Calculated properties

Compound  Case  Method  Remark  Result
free-standing HfO₂ slab (parent phase: tetragonal P42/nmc, orientation: (110), cation layers: 5)  indexed on a 3.6 × 3.6 × 5.2 Å cell, bare, held to its symmetry  r2SCAN+rVV10  not checked against measurements; keeps its phase only while its symmetry is held  bond length averaged over cation layer 1 as counted from each of the two surfaces 2.073 Å; bond length averaged over cation layer 2 as counted from each of the two surfaces 2.141 Å; bond length averaged over cation layer 3 as counted from each of the two surfaces 2.127 Å
unsupported (001) nanosheet comprising 6 cationic layers of m-ZrO₂ (P21/c)  at +1.5% biaxial strain, bare  r2SCAN+rVV10  not checked against measurements  bond length averaged over cation layer 1 as counted from each of the two surfaces 2.072 Å; bond length averaged over cation layer 2 as counted from each of the two surfaces 2.138 Å; bond length averaged over cation layer 3 as counted from each of the two surfaces 2.149 Å
unsupported (111) nanosheet comprising 5 cationic layers of m-Hf₀.₅Zr₀.₅O₂ (P21/c)  Hf and Zr in alternate planes, with 1 HCl taken up on each face per 49 Å² cell  r2SCAN+rVV10  not checked against measurements; sensitive to the arrangement of H  layer-averaged bond length for cation layer 1 (layer 1 at the face with the higher vacuum level) 2.139 Å; layer-averaged bond length for cation layer 2 (layer 1 at the face with the higher vacuum level) 2.128 Å; layer-averaged bond length for cation layer 3 (layer 1 at the face with the higher vacuum level) 2.132 Å; layer-averaged bond length for cation layer 4 (layer 1 at the face with the higher vacuum level) 2.129 Å; layer-averaged bond length for cation layer 5 (layer 1 at the face with the higher vacuum level) 2.136 Å
(112̄0) slab in vacuum with 10 cation layers cleaved from bulk wurtzite GaN (space group P6_3mc)  with 1 HCl taken up on each face per 29 Å² cell  r2SCAN+rVV10  not checked against measurements  bond length averaged over cation layer 1 as counted from each of the two surfaces 1.946 Å; bond length averaged over cation layer 2 as counted from each of the two surfaces 1.940 Å; bond length averaged over cation layer 3 as counted from each of the two surfaces 1.952 Å; bond length averaged over cation layer 4 as counted from each of the two surfaces 1.948 Å; bond length averaged over cation layer 5 as counted from each of the two surfaces 1.948 Å
unsupported 10-cation-layer slab model of the rutile (P42/mnm) TiO₂ (001) surface  in-plane lattice relaxed, with areas as cut, bare  r2SCAN+rVV10  not checked against measurements  bond length averaged over cation layer 1 as counted from each of the two surfaces 1.819 Å; bond length averaged over cation layer 2 as counted from each of the two surfaces 1.922 Å; bond length averaged over cation layer 3 as counted from each of the two surfaces 1.918 Å; bond length averaged over cation layer 4 as counted from each of the two surfaces 1.933 Å; bond length averaged over cation layer 5 as counted from each of the two surfaces 1.933 Å
a free-standing (100) film of 6 cation layers cut from θ (C2/m) Al2O3  indexed on a 11.8 × 2.9 × 5.6 Å cell, bare  r2SCAN+rVV10  not checked against measurements  bond length averaged over cation layer 1 as counted from each of the two surfaces 1.839 Å; bond length averaged over cation layer 2 as counted from each of the two surfaces 1.848 Å; bond length averaged over cation layer 3 as counted from each of the two surfaces 1.851 Å
(101̄0) slab in vacuum with 6 cation layers cleaved from bulk wurtzite AlN (space group P6_3mc)  2×1 cell, with 2 HF taken up on each face per 31 Å² cell  r2SCAN+rVV10  not checked against measurements  bond length averaged over cation layer 1 as counted from each of the two surfaces 1.845 Å; bond length averaged over cation layer 2 as counted from each of the two surfaces 1.888 Å; bond length averaged over cation layer 3 as counted from each of the two surfaces 1.888 Å
(2̄01)-oriented freestanding β-Ga₂O₃ (C2/m) film 6 cation layers thick  indexed on a 12.2 × 3.0 × 5.8 Å cell, at +2% biaxial strain, bare  r2SCAN+rVV10  not checked against measurements  bond length averaged over cation layer 1 as counted from each of the two surfaces 1.932 Å; bond length averaged over cation layer 2 as counted from each of the two surfaces 1.938 Å; bond length averaged over cation layer 3 as counted from each of the two surfaces 1.944 Å